DFT results

Within PBE0-D3(BJ)/SMD//B3LYP-D4, the formation of Si(OH)2(AsH2)(SiH3) and SiH4 from H2O and Si(OH)(AsH2)(SiH3)2 in aqueous solution (undissociated molecules at 1 mol/L in pure water, no explicit solvent) (remark: checked against only a few measurements) is found to have a Gibbs energy of reaction at 25 °C of -82.8 kJ/mol. the transformation of H3PO4 plus Si(OSiH3)3(NHSiH3) into SiH3(NH2) plus Si(OSiH3)3(OP(O)(OH)2) under aqueous conditions (undissociated molecules at 1 mol/L in pure water, no explicit solvent) was studied in ωB97M-V/SMD//B3LYP-D4 (remark: checked against only a few measurements), where its Gibbs energy of reaction at 25 °C equals -27.6 kJ/mol and its electronic energy of reaction equals -37.1 kJ/mol. the aqueous reaction HF + H10N6Si4 (SMILES N1[SiH]2N[SiH]3N[SiH]1N[SiH](N2)N3) → H11FN6Si4 (SMILES N[SiH]1N[SiH]2N[SiH](F)N[SiH](N1)N2) (undissociated molecules at 1 mol/L in pure water, no explicit solvent) was studied in r2SCAN-D4/SMD//B3LYP-D4 (remark: checked against only a few measurements; the continuum hydrates HF too weakly), where its Gibbs energy of reaction at 25 °C equals -146.1 kJ/mol. Within ωB97M-V/C-PCM//B3LYP-D4, the formation of CH3COOH and Si(OH)3(SiH3) from CH3C(O)OOH and SiH(OH)2(SiH3) in aqueous solution (undissociated molecules at 1 mol/L in pure water, no explicit solvent) (remark: checked against only a few measurements) is found to have a Gibbs energy of reaction at 25 °C of -447.5 kJ/mol. Within PBE0-D3(BJ)/SMD//B3LYP-D4, the formation of Si(OH)(CH3)(OSiH3)2 and SiH3(OH) from Si(CH3)(OSiH3)3 and H2O in aqueous solution (undissociated molecules at 1 mol/L in pure water, no explicit solvent) (remark: checked against only a few measurements) is found to have a Gibbs energy of reaction at 25 °C of 6.6 kJ/mol. Within ωB97M-V/C-PCM//B3LYP-D4, Si(NH2)3(OSiH3) + H3PO4 = Si(NH2)3(OP(O)(OH)2) + SiH3(OH) (aqueous, forward reaction) (undissociated molecules at 1 mol/L in pure water, no explicit solvent) (remark: checked against only a few measurements) is found to have a Gibbs energy of reaction at 25 °C of -14.1 kJ/mol. Within ωB97M-V/C-PCM//B3LYP-D4, the aqueous reaction H2O + Si(OH)3(OAs(OH)2) → As(OH)3 + Si(OH)4 (undissociated molecules at 1 mol/L in pure water, no explicit solvent) (remark: checked against only a few measurements) is found to have a Gibbs energy of reaction at 25 °C of -6.6 kJ/mol. the formation of NH3 and SiCl(NH2)3 from HCl and Si(NH2)4 in aqueous solution (undissociated molecules at 1 mol/L in pure water, no explicit solvent) was studied in PBE0-D3(BJ)/SMD//B3LYP-D4 (remark: checked against only a few measurements), where its Gibbs energy of reaction at 25 °C equals -59.8 kJ/mol. the formation of H2O and Ge(GeH3)3(OSiH2OH) from H2O2 and Ge(GeH3)3(SiH2OH) in aqueous solution (undissociated molecules at 1 mol/L in pure water, no explicit solvent) was studied in ωB97M-V/SMD//B3LYP-D4 (remark: checked against only a few measurements), where its Gibbs energy of reaction at 25 °C equals -440.3 kJ/mol and its electronic energy of reaction equals -455.7 kJ/mol. Within DLPNO-CCSD(T)/CBS//B3LYP-D4 plus ωB97M-V/SMD solvation, the formation of GeHF2(SiH3) and H2 from HF and GeH2F(SiH3) in aqueous solution (undissociated molecules at 1 mol/L in pure water, no explicit solvent) (remark: checked against only a few measurements; the continuum hydrates HF too weakly) is found to have a Gibbs energy of reaction at 25 °C of -37.8 kJ/mol. the formation of NH3 and In(OH)3(H2O) from H2O and In(OH)2(NH2)(H2O) in aqueous solution (undissociated molecules at 1 mol/L in pure water, no explicit solvent) was studied in DLPNO-CCSD(T)/CBS//B3LYP-D4 plus ωB97M-V/SMD solvation (remark: checked against only a few measurements), where its Gibbs energy of reaction at 25 °C equals 34.4 kJ/mol. Within ωB97M-V/SMD//B3LYP-D4, H2O2 + Ga(OH)2(OGaF(OH)(H2O))(H2O) → GaF(OH)(OOH)(H2O) + Ga(OH)3(H2O) in aqueous solution (undissociated molecules at 1 mol/L in pure water, no explicit solvent) (remark: checked against only a few measurements) is found to have a Gibbs energy of reaction at 25 °C of 48.0 kJ/mol and an electronic energy of reaction of 62.3 kJ/mol.